DFT results

With DFT-r2SCAN, we obtain for the (11-20) surface of LuGaO3 [R3c] (8.1 Å film) a surface energy per unit area of 1.4 J m⁻². Calculations on a (110) slab of NbAs (niobium arsenide) [#109] (4.9 Å thick film) with DFT (LDA) (remark: doubtful: it includes the strain energy of another functional's geometry) yield a surface energy per unit area of 1.9 J m⁻².